Simulation summary

We ran PBEsol ΔSCF on r²SCAN+rVV10 geometries on an N atom (in C5H15N2Si; bonded to 2 C and Si; accepting an H bond from O) of the adsorbed product of the step O-H* + SiMe2(NMe2)2 → O-SiMe(NMe2)2* + CH4 on α-cristobalite SiO<sub>2</sub>(101) slab with single (Q3) silanols at a coverage of 4.9 nm⁻² (adsorption density 0.61 nm⁻²) (remark: not checked against measurements; the product may have lower forms) and found that its N 1s photoemission peak shift on the binding-energy scale, taking N coordinated to 2 C and one Si in vapor-phase SiMe2(NMe2)2 as zero is 0.77 eV.

We ran PBEsol ΔSCF on r²SCAN+rVV10 geometries on an N atom (in C2H6N; bonded to 2 C, and to Ge of the surface) of the adsorbed product of the step Hf(NMe2)4 → Hf(NMe2)3* + NMe2* on clean Ge(100)-p(2×2) with buckled dimers (adsorption density 0.78 nm⁻²) (remark: not checked against measurements; the product may have lower forms) and found that its N 1s core-level shift with respect to N bound to 2 C and Hf in gas-phase Hf(NMe2)4 is -0.44 eV.

We ran r²SCAN ΔSCF on r²SCAN+rVV10 geometries on an N atom (in C7H13HfN2; bonded to 2 C and Hf; accepting an H bond from N) of the adsorbed product of the step N-Hf(C5H5)(NMe2)2* + NH3 → N-Hf(C5H5)(NH2)(NMe2)* + HNMe2 (earlier: HfCp(NMe2)3 binds at N-H and loses NMe2 as HNMe2) on β-Si<sub>3</sub>N<sub>4</sub> (0001) with surface densities of 6.0 nm⁻² for NH<sub>2</sub> and 6.0 nm⁻² for NH (adsorption density 0.67 nm⁻²) (remark: not checked against measurements; the product may have lower forms) and found that its ΔBE(N 1s) vs. N bonded to 2 C and 1 Hf in HfCp(NMe2)3(g) is -1.15 eV, its N 1s core-electron binding-energy shift excluding final-state screening, relative to N coordinated by 2 C and Hf in gas-phase HfCp(NMe₂)₃ is -0.40 eV and its ΔBE_final(N 1s) (screening term, vs N bonded to 2 C and Hf in gas-phase HfCp(NMe2)3) is -0.75 eV.

When N-site C in wurtzite aluminium nitride [P6<sub>3</sub>mc] (charge -1, atom: N with 4 Al at 1.87 to 1.92 Å, 3.1 Å from the defect) is calculated with r²SCAN ΔSCF (remark: such values missed their lab check), the N 1s binding energy shift with respect to the pristine bulk is -0.63 eV, the initial-state contribution to the N 1s core-level shift relative to the perfect crystal is -0.61 eV and the final-state relaxation contribution to the N 1s BE shift from the perfect-lattice value is -0.02 eV.

When an N atom (in C5H5N; bonded to 2 C, and to Si of the surface) of reacted pyridine (inserted into a surface Si-Si bond) on fluorine-passivated Si(100)-2×1 surface with a single F on every dimer atom (adsorption density 0.85 nm⁻²) is calculated with r²SCAN ΔSCF on r²SCAN+rVV10 geometries (remark: not checked against measurements; other products may be lower), the core-level N 1s binding-energy shift (relative to N bonded to 2 C in gaseous pyridine) is 0.14 eV, the initial-state part of the N 1s shift (relative to N bonded to 2 C in gaseous pyridine) is 2.49 eV and the final-state (screening) part of the N 1s shift (relative to N bonded to 2 C in gaseous pyridine) is -2.35 eV.

When a Si–F defect pair (Si<sub>Ga</sub>–F<sub>i</sub>) in alpha-gallium mononitride (charge 0, atom: N with 1 Si at 1.83 Å, 3 Ga at 1.95 to 2.09 Å and 1 F at 2.30 Å, 1.8 Å from the defect) is calculated with HSE06 ΔSCF on r²SCAN geometries (remark: such values missed their lab check), the N 1s binding energy shift with respect to the pristine bulk is 0.07 eV.

We ran PBEsol ΔSCF on r²SCAN+rVV10 geometries on an N atom (in C8H25N4Sn; bonded to 2 C and Sn, and to Ga of the surface) of reacted Sn(NMe2)4 (turned into C8H25N4Sn (with H from the slab, on Ga and O)) on a-InGaZnO<sub>4</sub> (6.9 OH/nm²) (adsorption density 0.86 nm⁻²) (remark: not checked against measurements; one small patch, and a learned potential made the glass; the surface is metastable, as it has a lower form; other products may be lower) and found that its ΔBE(N 1s) relative to N bound to 2 C and Sn in TDMASn vapor is 0.50 eV.

When an N atom (bonded to 2 C and Hf, and to Mo of the surface; one of 2 alike) of intact adsorbed HfCp(NMe2)3 on Mo(110)-(2×1)-O (θ = 1/2, 3-fold hollow sites) (adsorption density 0.89 nm⁻²) is calculated with r²SCAN ΔSCF on r²SCAN+rVV10 geometries (remark: not checked against measurements; at best metastable, as a reacted form is lower), the N 1s core-level shift relative to N bonded to 2 C and Hf in gas-phase HfCp(NMe2)3, with the work function of the adsorbate-free surface added is 0.23 eV, the initial-state part of the N 1s shift (relative to N bonded to 2 C and Hf in gaseous HfCp(NMe2)3, after adding the adsorbate-free surface's work function) is 2.33 eV and the final-state (screening) part of the N 1s shift (relative to N bonded to 2 C and Hf in gaseous HfCp(NMe2)3, after adding the adsorbate-free surface's work function) is -2.10 eV.

We ran HSE06 ΔSCF on r²SCAN geometries on a Si–N defect pair (Si<sub>Hf</sub>–N<sub>i</sub>) in monoclinic hafnium(IV) oxide [P2<sub>1</sub>/c] (charge +1, atom: N with 2 O at 1.42 to 1.49 Å, 1 Si at 1.80 Å and 2 Hf at 2.79 to 2.93 Å, part of the defect) (remark: such values missed their lab check) and found that its N 1s core-level binding energy shift relative to substitutional N on the O site in charge state -1 is 6.22 eV.

We ran HSE06 ΔSCF on r²SCAN geometries on N-site C in sinoite (disilicon dinitride oxide) (charge +1, atom: N with 3 Si at 1.72 to 1.76 Å, 2.8 Å from the defect) (remark: such values missed their lab check; less sure, as charge may have moved towards the hole) and found that its N 1s binding energy shift with respect to the pristine bulk is 0.79 eV.

We ran r²SCAN ΔSCF on r²SCAN+rVV10 geometries on an N atom (bonded to 2 C and Mo; N-C 1.46 Å, N-Mo 1.96 Å) of intact adsorbed Mo(NMe2)4 on Ru(0001), with a quarter layer of O in hcp hollows (2×2) (coverage 0.99 per nm²) (remark: not checked against measurements; partly dissociated, with a bond stretched by over 18%) and found that its core-level N 1s binding-energy shift (relative to N bonded to 2 C and Mo in gaseous Mo(NMe2)4, after adding the adsorbate-free surface's work function) is 0.28 eV, its initial-state part of the N 1s shift (relative to N bonded to 2 C and Mo in gaseous Mo(NMe2)4, after adding the adsorbate-free surface's work function) is 2.74 eV and its final-state (screening) part of the N 1s shift (relative to N bonded to 2 C and Mo in gaseous Mo(NMe2)4, after adding the adsorbate-free surface's work function) is -2.46 eV.

We ran r²SCAN ΔSCF on r²SCAN+rVV10 geometries on an N atom (bonded to 2 C and Hf, and to Cu of the surface; one of 3 alike) of intact adsorbed HfCp(NMe2)3 on bare Cu(111) (coverage 0.67 per nm²) (remark: not checked against measurements) and found that its N 1s core-level shift relative to N bonded to 2 C and Hf in gas-phase HfCp(NMe2)3, with the work function of the adsorbate-free surface added is 0.69 eV, its initial-state part of the N 1s shift (relative to N bonded to 2 C and Hf in gaseous HfCp(NMe2)3, after adding the adsorbate-free surface's work function) is 2.88 eV and its final-state (screening) part of the N 1s shift (relative to N bonded to 2 C and Hf in gaseous HfCp(NMe2)3, after adding the adsorbate-free surface's work function) is -2.19 eV.